Calculated properties

At the r2SCAN level, Sr2MnN3 (Cmce) (remark: without LO-TO splitting) shows a highest-frequency Γ mode without LO–TO splitting of 894 cm⁻¹.